{"compound": "Sn₂S₃Se", "space_group": "No. 12", "system": "isolated sheet, N = 2 layers", "method": "r2SCAN+D3(BJ)", "ionisation energy [eV]": 6.47}
{"compound": "half-Heusler TiPtGe", "system": "(110) surface plane, film thickness 8.4 Å", "method": "DFT (PBE)", "remark": "doubtful: the gap is so narrow that the bands may be crossed or inverted", "computed direct band gap [eV]": 0.085}